Relaxed structures from a DFT study of interstitial Ca at the Frank partial of interstitial type in Si (Fd-3m)

They can include metastable forms and reference structures, such as a clean host or a free molecule. Learned potentials proposed many of the starting structures, and made any amorphous part.

The defect in the dipole's cell (CaSi624, charge +1, net moment 1 μB), relaxed in r2SCAN:
625
Lattice="20.0514 -20.3168 -0.0005 20.2121 20.3168 -0.0013 0 0 15.3992" pbc="T T T"
Si 25.351 -12.398 0.019
Si 18.633 -9.757 0.018
Si 14.103 -9.154 0.004
Si 20.883 -9.014 0.038
Si 14.127 -6.763 0.043
Si 25.56 6.778 0.043
Si 18.804 9.02 0.037
Si 25.588 9.17 0.003
Si 21.053 9.767 0.017
Si 14.342 12.406 0.015
Si 25.359 -10.056 0.056
Si 27.646 -9.533 0.1
Si 27.633 -7.152 0.109
Si 20.902 -6.664 0.077
Si 29.914 -6.621 0.112
Si 23.181 -5.98 0.095
Si 16.359 -5.893 0.067
Si 29.864 -4.243 0.111
Si 23.201 -3.604 0.131
Si 16.373 -3.514 0.118
Si 25.477 -2.889 0.142
Si 11.8 -2.806 0.12
Si 18.647 -2.736 0.128
Si 21.029 2.749 0.13
Si 27.88 2.828 0.124
Si 23.305 3.528 0.119
Si 16.449 3.608 0.14
Si 23.327 5.907 0.067
Si 16.495 5.983 0.099
Si 9.775 6.563 0.131
Si 18.774 6.67 0.078
Si 12.04 7.142 0.118
Si 12.039 9.523 0.098
Si 14.322 10.059 0.057
Si 18.702 -0.364 0.193
Si 20.975 0.378 0.193
Si 14.164 2.899 0.168
Si 9.757 4.166 0.177
Si 25.494 -0.47 0.277
Si 14.175 0.479 0.281
Si 11.917 -0.291 0.425
Si 27.75 0.312 0.419
Si 8.31 -1.34 1.473
Si 31.379 1.333 1.486
Si 6.023 -1.138 1.598
Si 33.675 1.176 1.601
Si 19.756 -19.144 1.748
Ca 31.059 -2.105 1.664
Si 35.907 -1.954 1.743
Si 33.822 -1.08 1.655
Si 5.959 1.124 1.655
Si 3.85 1.956 1.738
Si 37.822 1.987 1.73
Si 22.105 18.346 1.731
Si 19.961 19.162 1.748
Si 17.556 -15.989 1.836
Si 6.398 -4.774 1.839
Si 8.513 -3.636 1.84
Si 31.176 3.651 1.838
Si 33.296 4.787 1.838
Si 19.947 15.212 1.849
Si 22.143 16.004 1.832
Si 24.117 -16.06 1.869
Si 19.752 -15.203 1.854
Si 26.438 -13.251 1.944
Si 13.064 -13.199 1.869
Si 19.741 -12.873 1.897
Si 15.249 -12.225 1.888
Si 21.977 -12.152 1.919
Si 15.258 -9.866 1.925
Si 10.801 -9.568 1.892
Si 17.487 -9.016 1.946
Si 10.861 -7.193 1.887
Si 33.326 -4.713 1.872
Si 35.631 -4.245 1.855
Si 6.362 4.739 1.898
Si 28.829 7.207 1.888
Si 22.202 9.027 1.945
Si 28.892 9.584 1.891
Si 24.431 9.88 1.924
Si 17.715 12.153 1.914
Si 24.444 12.239 1.885
Si 19.95 12.881 1.893
Si 26.627 13.216 1.865
Si 13.247 13.268 1.938
Si 28.735 -10.44 2.03
Si 21.989 -9.819 1.961
Si 24.264 -9.204 1.985
Si 31.003 -7.502 2.039
Si 24.267 -6.847 2.02
Si 17.505 -6.654 1.988
Si 26.546 -6.252 2.046
Si 12.973 -6.02 1.971
Si 19.767 -5.883 2.007
Si 12.967 -3.587 2.035
Si 19.794 -3.52 2.049
Si 26.71 3.606 2.039
Si 19.916 5.893 2.007
Si 26.716 6.039 1.972
Si 13.108 6.21 2.046
Si 22.178 6.665 1.988
Si 15.387 6.829 2.02
Si 8.691 7.497 2.041
Si 15.413 9.193 1.982
Si 17.689 9.818 1.958
Si 10.953 10.435 2.028
Si 26.437 -3.858 2.088
Si 22.078 -2.789 2.068
Si 15.222 -2.729 2.05
Si 22.112 -0.414 2.126
Si 17.566 0.426 2.125
Si 24.456 2.745 2.052
Si 17.592 2.802 2.068
Si 10.792 3.159 2.136
Si 19.879 3.53 2.05
Si 13.07 3.804 2.083
Si 28.666 -3.266 2.173
Si 15.302 -0.335 2.178
Si 24.376 0.351 2.179
Si 10.881 0.723 2.424
Si 28.698 -0.689 2.476
Si 8.833 -0.068 3.335
Si 30.839 0.145 3.418
Si 5.049 -1.932 3.544
Si 34.668 1.955 3.548
Si 2.896 -1.16 3.646
Si 36.822 1.181 3.647
Si 7.159 1.596 3.575
Si 20.767 -18.339 3.678
Si 32.685 -1.497 3.702
Si 36.879 -1.13 3.67
Si 2.852 1.154 3.662
Si 18.958 18.354 3.68
Si 20.831 -15.997 3.774
Si 23.048 -15.261 3.797
Si 16.461 -15.22 3.767
Si 16.417 -12.898 3.81
Si 23.074 -12.947 3.842
Si 18.633 -12.097 3.826
Si 11.948 -10.224 3.817
Si 9.712 -6.54 3.802
Si 5.194 -4.222 3.755
Si 9.736 -4.152 3.788
Si 32.264 -3.831 3.833
Si 7.445 3.882 3.819
Si 29.954 4.165 3.793
Si 34.501 4.244 3.756
Si 29.983 6.557 3.802
Si 32.108 7.729 3.797
Si 27.745 10.241 3.816
Si 21.062 12.108 3.822
Si 27.798 12.605 3.794
Si 23.276 12.913 3.806
Si 16.622 12.957 3.835
Si 23.238 15.236 3.763
Si 16.65 15.27 3.787
Si 18.869 16.012 3.767
Si 25.355 -12.392 3.87
Si 25.367 -10.048 3.908
Si 18.634 -9.756 3.869
Si 14.103 -9.154 3.853
Si 20.883 -9.013 3.89
Si 14.127 -6.763 3.893
Si 20.903 -6.663 3.93
Si 16.359 -5.893 3.917
Si 23.327 5.907 3.917
Si 16.495 5.983 3.948
Si 18.774 6.669 3.928
Si 25.56 6.779 3.894
Si 18.804 9.02 3.886
Si 25.588 9.171 3.852
Si 21.053 9.767 3.866
Si 14.321 10.059 3.901
Si 14.341 12.405 3.861
Si 27.655 -9.519 3.952
Si 27.648 -7.134 3.973
Si 29.921 -6.558 3.973
Si 23.181 -5.979 3.952
Si 29.915 -4.149 4.031
Si 23.196 -3.602 4.001
Si 16.373 -3.514 3.968
Si 25.47 -2.886 4.049
Si 11.8 -2.806 3.97
Si 18.647 -2.736 3.979
Si 18.703 -0.365 4.042
Si 20.975 0.378 4.043
Si 21.029 2.749 3.979
Si 27.878 2.848 3.981
Si 14.164 2.899 4.017
Si 23.305 3.528 3.971
Si 16.449 3.608 3.99
Si 9.757 4.166 4.026
Si 9.775 6.563 3.981
Si 12.04 7.142 3.968
Si 12.038 9.524 3.95
Si 25.492 -0.464 4.14
Si 14.175 0.479 4.131
Si 11.916 -0.291 4.275
Si 27.74 0.348 4.338
Si 8.312 -1.34 5.322
Si 6.026 -1.138 5.445
Si 31.417 1.385 5.39
Si 5.96 1.124 5.504
Si 33.705 1.188 5.467
Si 19.757 -19.144 5.599
Si 35.912 -1.953 5.602
Si 33.832 -1.066 5.631
Si 3.851 1.956 5.587
Si 37.824 1.99 5.585
Si 22.107 18.346 5.581
Si 19.963 19.162 5.601
Si 24.118 -16.06 5.718
Si 17.557 -15.985 5.686
Si 19.754 -15.198 5.703
Si 13.067 -13.191 5.72
Si 19.746 -12.867 5.747
Si 15.252 -12.221 5.739
Si 10.801 -9.568 5.741
Si 10.861 -7.192 5.737
Si 6.398 -4.775 5.688
Si 35.636 -4.246 5.71
Si 8.513 -3.636 5.689
Si 31.179 3.681 5.705
Si 6.362 4.74 5.747
Si 33.302 4.799 5.694
Si 28.83 7.208 5.737
Si 28.892 9.584 5.739
Si 24.444 12.238 5.734
Si 19.949 12.88 5.743
Si 26.628 13.215 5.714
Si 19.946 15.212 5.697
Si 22.141 16.004 5.681
Si 26.439 -13.251 5.794
Si 21.983 -12.143 5.769
Si 15.258 -9.863 5.776
Si 22 -9.808 5.811
Si 24.277 -9.184 5.835
Si 17.488 -9.014 5.797
Si 17.505 -6.653 5.838
Si 12.973 -6.02 5.821
Si 33.338 -4.733 5.751
Si 26.714 6.043 5.824
Si 22.178 6.665 5.838
Si 22.202 9.027 5.794
Si 15.412 9.194 5.829
Si 17.689 9.818 5.807
Si 24.432 9.88 5.774
Si 17.714 12.153 5.764
Si 13.251 13.256 5.784
Si 28.736 -10.44 5.88
Si 30.999 -7.492 5.887
Si 24.294 -6.821 5.871
Si 26.576 -6.203 5.899
Si 19.766 -5.882 5.859
Si 26.604 -3.797 5.938
Si 12.967 -3.587 5.885
Si 19.789 -3.519 5.904
Si 22.07 -2.789 5.929
Si 15.222 -2.729 5.9
Si 24.456 2.745 5.904
Si 17.593 2.802 5.917
Si 19.879 3.53 5.9
Si 26.708 3.613 5.898
Si 13.07 3.803 5.932
Si 19.916 5.893 5.856
Si 13.108 6.21 5.896
Si 15.387 6.83 5.868
Si 8.692 7.497 5.89
Si 10.952 10.444 5.876
Si 28.879 -3.133 5.993
Si 22.107 -0.414 5.978
Si 15.303 -0.335 6.028
Si 17.567 0.426 5.975
Si 24.369 0.351 6.039
Si 10.792 3.159 5.986
Si 28.805 -0.699 6.302
Si 10.88 0.722 6.274
Si 8.832 -0.068 7.185
Si 30.857 0.081 7.212
Si 5.054 -1.932 7.392
Si 7.158 1.595 7.425
Si 34.674 1.973 7.414
Si 20.77 -18.339 7.527
Si 32.525 -1.584 7.454
Si 2.903 -1.16 7.494
Si 36.885 -1.135 7.528
Si 2.854 1.154 7.512
Si 36.822 1.179 7.499
Si 18.964 18.353 7.534
Si 20.831 -15.996 7.623
Si 23.048 -15.261 7.646
Si 16.466 -15.212 7.618
Si 5.195 -4.222 7.604
Si 9.735 -4.152 7.638
Si 34.506 4.259 7.613
Si 32.106 7.732 7.648
Si 27.797 12.604 7.644
Si 23.238 15.235 7.611
Si 16.654 15.269 7.64
Si 18.872 16.011 7.618
Si 16.421 -12.892 7.66
Si 23.074 -12.947 7.691
Si 25.354 -12.393 7.719
Si 18.637 -12.092 7.676
Si 11.947 -10.223 7.668
Si 18.638 -9.753 7.718
Si 14.103 -9.153 7.704
Si 20.887 -9.009 7.739
Si 14.126 -6.762 7.743
Si 9.712 -6.541 7.652
Si 32.24 -3.871 7.659
Si 7.445 3.881 7.669
Si 29.944 4.178 7.65
Si 29.977 6.565 7.656
Si 25.56 6.78 7.747
Si 18.804 9.019 7.735
Si 25.588 9.172 7.703
Si 21.053 9.766 7.715
Si 27.746 10.24 7.666
Si 21.063 12.107 7.671
Si 14.342 12.401 7.712
Si 23.277 12.913 7.655
Si 16.623 12.956 7.685
Si 25.366 -10.05 7.757
Si 27.651 -9.521 7.801
Si 27.646 -7.139 7.817
Si 20.909 -6.659 7.779
Si 29.91 -6.556 7.824
Si 23.188 -5.972 7.8
Si 16.358 -5.893 7.767
Si 23.226 -3.598 7.841
Si 16.371 -3.514 7.82
Si 11.799 -2.806 7.819
Si 18.644 -2.735 7.832
Si 21.029 2.75 7.83
Si 27.884 2.828 7.827
Si 23.305 3.528 7.822
Si 16.449 3.608 7.839
Si 23.327 5.908 7.768
Si 16.495 5.983 7.796
Si 9.775 6.563 7.83
Si 18.774 6.669 7.777
Si 12.039 7.144 7.816
Si 12.038 9.526 7.797
Si 14.322 10.057 7.751
Si 29.927 -4.159 7.87
Si 25.511 -2.886 7.871
Si 18.702 -0.364 7.894
Si 20.975 0.379 7.897
Si 14.164 2.898 7.866
Si 9.757 4.166 7.876
Si 25.504 -0.467 7.987
Si 14.174 0.478 7.98
Si 11.916 -0.291 8.124
Si 27.757 0.315 8.144
Si 8.311 -1.34 9.173
Si 31.393 1.366 9.184
Si 6.024 -1.138 9.297
Si 33.679 1.16 9.298
Si 19.761 -19.143 9.448
Si 35.861 -1.947 9.435
Si 33.756 -1.102 9.354
Si 5.959 1.123 9.355
Si 3.85 1.956 9.439
Si 37.828 1.991 9.432
Si 22.119 18.345 9.429
Si 19.98 19.163 9.445
Si 17.56 -15.985 9.536
Si 6.397 -4.775 9.539
Si 8.512 -3.637 9.54
Si 31.178 3.662 9.545
Si 33.293 4.801 9.542
Si 19.95 15.21 9.545
Si 22.145 16.003 9.53
Si 24.117 -16.061 9.568
Si 19.756 -15.198 9.554
Si 26.438 -13.252 9.643
Si 13.064 -13.19 9.57
Si 19.747 -12.867 9.597
Si 15.251 -12.22 9.588
Si 21.983 -12.143 9.619
Si 15.259 -9.863 9.625
Si 10.801 -9.568 9.593
Si 17.489 -9.013 9.646
Si 10.86 -7.192 9.588
Si 33.339 -4.737 9.574
Si 35.633 -4.245 9.558
Si 6.362 4.739 9.597
Si 28.828 7.211 9.592
Si 22.202 9.028 9.645
Si 28.891 9.586 9.593
Si 24.431 9.881 9.625
Si 17.717 12.15 9.611
Si 24.444 12.239 9.585
Si 19.951 12.879 9.592
Si 26.627 13.214 9.565
Si 13.251 13.255 9.634
Si 28.736 -10.441 9.727
Si 22.001 -9.808 9.66
Si 24.277 -9.184 9.684
Si 30.999 -7.495 9.729
Si 24.296 -6.821 9.719
Si 17.507 -6.652 9.688
Si 26.576 -6.203 9.743
Si 12.972 -6.021 9.671
Si 19.769 -5.881 9.707
Si 12.965 -3.587 9.735
Si 19.798 -3.518 9.749
Si 26.714 3.604 9.742
Si 19.916 5.894 9.706
Si 26.716 6.038 9.674
Si 13.108 6.209 9.743
Si 22.178 6.666 9.688
Si 15.388 6.827 9.718
Si 8.691 7.496 9.74
Si 15.414 9.19 9.678
Si 17.69 9.816 9.656
Si 10.951 10.442 9.725
Si 26.61 -3.797 9.781
Si 28.887 -3.146 9.828
Si 22.083 -2.789 9.767
Si 15.22 -2.729 9.75
Si 22.114 -0.413 9.828
Si 17.564 0.427 9.825
Si 24.459 2.743 9.754
Si 17.591 2.803 9.768
Si 10.791 3.159 9.835
Si 19.878 3.531 9.75
Si 13.069 3.803 9.781
Si 15.301 -0.335 9.878
Si 24.379 0.35 9.884
Si 28.805 -0.71 10.133
Si 10.88 0.722 10.124
Si 8.833 -0.069 11.035
Si 30.859 0.08 11.031
Si 5.053 -1.932 11.246
Si 32.529 -1.589 11.244
Si 34.67 1.965 11.232
Si 2.901 -1.16 11.348
Si 36.89 -1.136 11.341
Si 36.819 1.178 11.343
Si 7.159 1.595 11.274
Si 20.767 -18.339 11.38
Si 2.852 1.153 11.364
Si 18.967 18.352 11.366
Si 20.831 -15.997 11.474
Si 23.048 -15.262 11.496
Si 16.464 -15.215 11.466
Si 16.42 -12.894 11.509
Si 23.073 -12.948 11.541
Si 18.635 -12.094 11.526
Si 11.947 -10.223 11.519
Si 9.712 -6.54 11.503
Si 5.194 -4.222 11.455
Si 9.735 -4.152 11.488
Si 32.239 -3.872 11.482
Si 7.444 3.88 11.518
Si 29.95 4.167 11.493
Si 34.504 4.251 11.452
Si 29.98 6.557 11.506
Si 32.105 7.731 11.498
Si 27.744 10.242 11.519
Si 21.062 12.107 11.522
Si 27.797 12.605 11.496
Si 23.276 12.913 11.506
Si 16.625 12.953 11.532
Si 23.237 15.235 11.463
Si 16.662 15.266 11.478
Si 18.877 16.01 11.465
Si 25.353 -12.394 11.569
Si 25.365 -10.051 11.606
Si 18.637 -9.754 11.567
Si 27.65 -9.524 11.648
Si 14.103 -9.154 11.553
Si 20.886 -9.01 11.588
Si 14.126 -6.763 11.593
Si 20.908 -6.66 11.627
Si 23.187 -5.974 11.646
Si 16.358 -5.893 11.616
Si 23.327 5.907 11.617
Si 16.495 5.985 11.648
Si 18.774 6.67 11.628
Si 25.56 6.778 11.594
Si 18.803 9.02 11.586
Si 25.588 9.171 11.553
Si 12.039 9.519 11.642
Si 21.053 9.767 11.566
Si 14.324 10.049 11.601
Si 14.347 12.391 11.552
Si 27.644 -7.143 11.661
Si 29.909 -6.564 11.667
Si 29.929 -4.168 11.706
Si 23.223 -3.599 11.687
Si 16.372 -3.514 11.667
Si 25.507 -2.888 11.71
Si 11.799 -2.806 11.67
Si 18.645 -2.735 11.676
Si 18.701 -0.364 11.742
Si 20.974 0.378 11.742
Si 21.029 2.749 11.679
Si 27.888 2.821 11.675
Si 14.164 2.899 11.717
Si 23.305 3.528 11.669
Si 16.449 3.609 11.69
Si 9.757 4.165 11.726
Si 9.774 6.561 11.679
Si 12.04 7.139 11.665
Si 25.51 -0.471 11.836
Si 14.174 0.479 11.83
Si 11.916 -0.291 11.975
Si 27.771 0.304 11.985
Si 8.312 -1.34 13.023
Si 31.401 1.357 13.006
Si 6.026 -1.138 13.149
Si 33.838 -1.083 13.081
Si 33.69 1.175 13.133
Si 5.96 1.123 13.205
Si 19.752 -19.145 13.299
Si 35.917 -1.955 13.267
Si 3.851 1.955 13.288
Si 37.817 1.987 13.281
Si 22.106 18.346 13.28
Si 19.961 19.161 13.294
Si 24.117 -16.062 13.418
Si 17.557 -15.987 13.384
Si 19.754 -15.2 13.403
Si 13.064 -13.197 13.418
Si 19.745 -12.869 13.446
Si 15.249 -12.224 13.437
Si 10.801 -9.568 13.443
Si 10.861 -7.192 13.438
Si 6.397 -4.774 13.389
Si 33.362 -4.76 13.367
Si 35.652 -4.248 13.401
Si 8.512 -3.636 13.39
Si 31.178 3.654 13.395
Si 6.362 4.738 13.447
Si 33.296 4.792 13.388
Si 28.829 7.207 13.44
Si 28.892 9.584 13.442
Si 24.444 12.239 13.435
Si 19.95 12.88 13.443
Si 26.627 13.216 13.416
Si 19.948 15.212 13.398
Si 22.143 16.004 13.382
Si 26.438 -13.254 13.492
Si 21.981 -12.145 13.468
Si 15.258 -9.866 13.475
Si 21.998 -9.811 13.509
Si 24.274 -9.188 13.532
Si 17.487 -9.016 13.495
Si 17.505 -6.654 13.537
Si 12.973 -6.02 13.521
Si 26.716 6.036 13.523
Si 22.178 6.665 13.538
Si 22.202 9.027 13.495
Si 15.413 9.194 13.532
Si 17.689 9.817 13.508
Si 24.431 9.88 13.474
Si 17.715 12.152 13.462
Si 13.256 13.236 13.477
Si 28.734 -10.444 13.576
Si 31.004 -7.513 13.562
Si 24.291 -6.825 13.567
Si 26.572 -6.21 13.587
Si 19.765 -5.883 13.555
Si 26.592 -3.804 13.621
Si 12.967 -3.587 13.585
Si 19.791 -3.52 13.596
Si 22.073 -2.79 13.609
Si 15.222 -2.729 13.6
Si 24.457 2.742 13.601
Si 17.592 2.802 13.617
Si 19.879 3.531 13.6
Si 26.712 3.602 13.585
Si 13.069 3.804 13.632
Si 19.916 5.894 13.556
Si 13.108 6.21 13.595
Si 15.387 6.83 13.571
Si 8.69 7.494 13.589
Si 10.953 10.428 13.571
Si 28.869 -3.154 13.653
Si 22.108 -0.415 13.674
Si 15.302 -0.335 13.728
Si 24.371 0.349 13.724
Si 17.566 0.427 13.675
Si 10.792 3.159 13.686
Si 28.827 -0.718 13.991
Si 10.881 0.723 13.974
Si 8.833 -0.068 14.885
Si 30.918 0.057 14.862
Si 32.714 -1.59 14.998
Si 5.049 -1.931 15.094
Si 7.159 1.596 15.125
Si 34.656 1.955 15.091
Si 20.767 -18.341 15.227
Si 2.896 -1.16 15.196
Si 36.873 -1.133 15.206
Si 2.852 1.154 15.212
Si 36.81 1.179 15.197
Si 18.955 18.355 15.225
Si 20.829 -15.999 15.323
Si 23.046 -15.264 15.345
Si 16.463 -15.22 15.315
Si 5.194 -4.221 15.305
Si 9.736 -4.152 15.338
Si 32.257 -3.926 15.268
Si 29.947 4.164 15.339
Si 34.503 4.245 15.302
Si 32.107 7.728 15.347
Si 27.798 12.605 15.345
Si 23.238 15.236 15.313
Si 16.656 15.268 15.336
Si 18.873 16.013 15.318
Si 23.07 -12.951 15.39
Si 16.417 -12.898 15.358
Si 18.633 -12.097 15.375
Si 11.948 -10.225 15.368
Si 9.712 -6.54 15.353
Si 7.445 3.882 15.368
Si 29.981 6.556 15.355
Si 27.745 10.241 15.367
Si 21.062 12.108 15.372
Si 23.276 12.914 15.356
Si 16.624 12.955 15.385
